r²SCAN+rVV10 predicts that RbKLi2Te2 in P4mm, tetragonal has an energy offset between the first and second valence bands of 0.00 eV. r2SCAN gives ZrRhPdGa in I-4m2, tetragonal an absorption cross section per particle volume (C_abs/V) for a small sphere immersed in water, 400 to 700 nm of 10 μm²/μm³ and an absorption cross section per particle volume (C_abs/V) for a small sphere immersed in water, 700 to 1350 nm of 3.8 μm²/μm³. r²SCAN+rVV10 predicts that InSnBi2 in Fm-3m, cubic has an In-5s N(EF) per eV per In atom of 0.16, an In-5p N(EF) per eV per In atom of 0.38, a Sn-5s N(EF) per eV per Sn atom of 0.073, a Sn-5p N(EF) per eV per Sn atom of 0.46, a Bi-6s N(EF) per eV per Bi atom of 0.029 and a Bi-6p N(EF) per eV per Bi atom of 0.67. r2SCAN gives Sc5Ga2Sn in I4/mcm, tetragonal a first-neighbor distance r(Ga–Ga) of 2.76 Å, a nearest-neighbour bond length d(Sc–Ga) of 2.83 Å and a nearest-neighbour bond length d(Sc–Sn) of 3.08 Å. r2SCAN gives Sr2Ca2Ga3 in C2/m, monoclinic a Ga 4s electron count per atom (filled states) of 1.6, a gallium 4s band centre (filled states only, Fermi level at zero) of -5.76 eV, a Ga 4p electron count per atom (filled states) of 2.9 and a gallium 4p band centre (filled states only, Fermi level at zero) of -1.27 eV. r2SCAN predicts that Ir6InB5 in C2/m has an interband contribution to ε2 at 3 eV of 15 and an interband contribution to ε2 at 5 eV of 11. r2SCAN predicts that Mg6Ag2In in Immm, orthorhombic has a reflectance (λ = 450 nm) of 83 %, a reflectance (λ = 550 nm) of 84 %, a reflectance (λ = 633 nm) of 84 % and a reflectance (λ = 650 nm) of 83 %. r2SCAN gives TiNb5Sb2 in P-4m2, tetragonal an ε′(633 nm) of 3.6 and an imaginary part of the dielectric function at 633 nm of 27. r2SCAN predicts that TiFeCoNi in Pmmm, orthorhombic has a nearest-neighbour bond length d(Fe–Co) of 2.53 Å and a nearest-neighbour bond length d(Ti–Ni) of 2.53 Å. r2SCAN predicts that Y2Cu3GaAl4 in P-4m2 (remark: metallic, and in good metals electrons carry most of the heat) has a bulk-to-shear modulus ratio of 2.00, a longitudinal sound velocity vL of 5.58 km/s, a S-wave velocity VS of 3.06 km/s, an average acoustic velocity of 3.41 km/s, a Debye temperature of 391 K and a κ_min of 0.97 W/(m·K). r2SCAN predicts that Sr4Rh2ZrO9 in P321, trigonal has an average Bader volume of Sr of 16.3 Å^3, an average Bader volume of Rh of 11.5 Å^3, an average Bader volume of Zr of 11.1 Å^3 and an average Bader volume of O of 13.5 Å^3. r2SCAN predicts that BaNi10P6 in Cmce, orthorhombic has a plasma energy of 1.80 eV, a √⟨v_F²⟩ of 1.68 ×10⁵ m/s, a ρ0λ product of 28.6 ×10⁻¹⁶ Ω m², a lowest free-carrier plasma energy of 1.57 eV, a Drude plasma energy (maximum over directions) of 2.06 eV and a ρλ product along the best axis of 23.8 ×10⁻¹⁶ Ω m². r2SCAN predicts that PbPdTeO6 in P-31c, trigonal has a distance to the convex hull of 0.0 meV per atom, a cohesive energy of 3.91 eV per atom, a theoretical density of 6.98 g/cc and a SOC-corrected formation energy of -0.949 eV per atom. r²SCAN+rVV10 gives Cd2Zn2TeSe3 in C2, monoclinic a mean atoms-in-molecules (AIM) charge on Cd of 0.75 e, a mean atoms-in-molecules (AIM) charge on Zn of 0.78 e, a mean atoms-in-molecules (AIM) charge on Te of -0.60 e and a mean atoms-in-molecules (AIM) charge on Se of -0.82 e. r²SCAN+SOC gives Mg3HfZr2N6 in C2/m a valence-band split-off energy of 0.062 eV, a valence-band spin-splitting energy of 0.00 meV, a spin-splitting parameter α of the valence band of 0.00 eV Å, a conduction-band spin splitting Δc of 0.00 meV and a spin-splitting strength α in the conduction band of 0.00 eV Å. r2SCAN gives Sr2Au4GaAl3 in P-4m2, tetragonal an elastic tensor component C11 of 129 GPa, an elastic tensor component C12 of 38.6 GPa, an elastic tensor component C13 of 71.4 GPa, an elastic tensor component C33 of 111 GPa, an elastic tensor component C44 of 31.4 GPa and an elastic tensor component C66 of 22.0 GPa.